Calculations on the vacancy–Si complex (V_B–Si_B) in h-BN [#194] (at the measured lattice, charge -1, spin 1/2, about C1 symmetry, nucleus: B with 3 N at 1.39 to 1.47 Å, 3.89 Å from the atom with the most spin) with DD-PBE0 on HSE06 geometries yield a ¹¹B isotropic HFCC of 12.1 MHz, a dipolar hyperfine coupling T of ¹¹B (A∥ = a_iso + 2T) of 3.55 MHz, a ¹¹B nuclear quadrupole coupling eQV_zz/h of 3.46 MHz and a Voronoi atomic spin population ρ of 0.011 electrons.